Computed values

compound & space group & method & density [g/cm³] & mean distance to the nearest neighbour [Å] & lattice constant a [Å] & lattice constant b [Å] & lattice constant c [Å] & mean distance from Al to its 4 nearest neighbours [Å] \\
\hline
BAl2InSb2As2 & Amm2 & DFT (r2SCAN) & 4.819 & 2.402 & 4.088 & 8.287 & 11.66 & 2.566 \\